[HSE06 on r2SCAN+rVV10 geometries] 5-layer stack of MoS2 in AbA BaB CbC BcB CbC stacking, bottom-up stacking notation, uppercase anions (remark: not checked against measurements): valence-band maximum (VBM) at Γ vs. vacuum above the slab = -5.743 eV, VBM weight on layer 1 from the bottom = 9 %, VBM weight on layer 2 from the bottom = 37 %, VBM weight on layer 3 from the bottom = 35 %, VBM weight on layer 4 from the bottom = 16 %, VBM weight on layer 5 from the bottom = 3 %
[DFT-LDA] 4-layer stack of H-MoTe2 in AbA BcB CaC AcA stacking, bottom-up stacking notation, uppercase anions (remark: not checked against measurements): energy of the valence band top measured from the vacuum level above = -5.004 eV, energy of the conduction band bottom with the top-side vacuum level set to zero = -4.260 eV
[rev-vdW-DF2] 3-layer stack of WSi2N4 in AbBcBbA BaAcAaB AbBcBbA stacking, bottom-up stacking notation, uppercase anions (remark: not checked against measurements): energy of the valence band top measured from the vacuum level above = -5.279 eV, energy of the conduction band bottom with the top-side vacuum level set to zero = -3.277 eV
[r2SCAN+rVV10] 3-layer stack of InSe in AbbA BccB AbbA stacking, bottom-up stacking notation, uppercase anions (remark: not checked against measurements): valence band maximum with respect to the top-side vacuum level, at 0.15 of the Γ→K distance = -5.798 eV, VBM weight on layer 1 from the bottom = 26 %, VBM weight on layer 2 from the bottom = 49 %, VBM weight on layer 3 from the bottom = 26 %, conduction band edge at Γ with respect to the vacuum level above the slab = -4.504 eV, CBM weight on layer 1 from the bottom = 29 %
[rev-vdW-DF2 with spin-orbit coupling] 4L MoSe2 (AbA BaB AcA CaC), bottom-up stacking notation, uppercase anions (remark: not checked against measurements): valence-band maximum (VBM) at Γ vs. vacuum above the slab = -5.250 eV, VBM weight on layer 1 from the bottom = 5 %, VBM weight on layer 2 from the bottom = 31 %, VBM weight on layer 3 from the bottom = 50 %, VBM weight on layer 4 from the bottom = 14 %, conduction-band minimum (CBM) located 0.56 of the way from Γ to K, measured from the upper-surface vacuum level = -4.340 eV
[rev-vdW-DF2] 4 ML WSe2 film with layer sequence (AbA)(BcB)(CaC)(AcA), bottom-up stacking notation, uppercase anions (remark: not checked against measurements): energy of the valence band top measured from the vacuum level above = -5.128 eV, energy of the conduction band bottom with the top-side vacuum level set to zero = -4.046 eV
[rev-vdW-DF2] GaS monolayer on a polar single-layer CuInP2S6 substrate, polar layer strained into a √3×√3 on 1×1 coincidence cell at 30° rotation, its side without copper facing GaS and its dipole pointing the opposite way (remark: not checked against measurements): energy of the valence band top measured from the vacuum level above = -6.353 eV, energy of the conduction band bottom with the top-side vacuum level set to zero = -5.109 eV
[r2SCAN+rVV10] an antiparallel bilayer of SnS2 on GaSe in AbbA BaC stacking, sites lettered from the bottom, anions in capitals, strained to a common lattice (remark: not checked against measurements): valence band maximum with respect to the top-side vacuum level, at 0.24 of the Γ→K distance = -6.122 eV, VBM weight on layer 1 from the bottom = 93 %, VBM weight on layer 2 from the bottom = 7 %, conduction band minimum at M relative to the top vacuum level = -5.274 eV, CBM weight on layer 1 from the bottom = 2 %, CBM weight on layer 2 from the bottom = 98 %
[r2SCAN+rVV10] R-type WS2 homobilayer with AbA BcB stacking, ε_biaxial = +4%, registry given bottom first, anions in caps (remark: not checked against measurements): valence-band maximum (VBM) at Γ vs. vacuum above the slab = -5.342 eV, VBM weight on layer 1 from the bottom = 45 %, VBM weight on layer 2 from the bottom = 55 %, E_CBM(K) − E_vac (top side) = -4.746 eV, CBM weight on layer 1 from the bottom = 100 %, CBM weight on layer 2 from the bottom = 0.00 %
[r2SCAN+rVV10] 2D SnSe (monolayer, SnS prototype), +2% strain in the AC direction, ZZ lattice constant fixed, relaxed from a polar geometry (remark: not checked against measurements): valence band maximum relative to the vacuum above (at 0.78 of the way from Γ to X) = -4.733 eV, conduction-band minimum (CBM) located 0.80 of the way from Γ to Y, measured from the upper-surface vacuum level = -3.292 eV
[r2SCAN+rVV10] bilayer WS2 on monolayer MoS2 with the stacking sequence AbA/CaC/AbA, site letters run upward, cations lowercase and anions uppercase, layers constrained to equal in-plane lattice constants (remark: not checked against measurements): valence-band maximum (VBM) at Γ vs. vacuum above the slab = -5.453 eV, VBM weight on layer 1 from the bottom = 15 %, VBM weight on layer 2 from the bottom = 58 %, VBM weight on layer 3 from the bottom = 28 %, E_CBM(K) − E_vac (top side) = -4.362 eV, CBM weight on layer 1 from the bottom = 100 %
[rev-vdW-DF2 with spin-orbit coupling] 5-layer stack of BN in Ab Bc Ab Bc Ca stacking, bottom-up stacking notation, uppercase anions (remark: not checked against measurements): valence-band maximum (VBM) at K vs. vacuum above the slab = -5.762 eV, VBM weight on layer 1 from the bottom = 98 %, VBM weight on layer 2 from the bottom = 0.00 %, VBM weight on layer 3 from the bottom = 2 %, VBM weight on layer 4 from the bottom = 0.00 %, VBM weight on layer 5 from the bottom = 0.00 %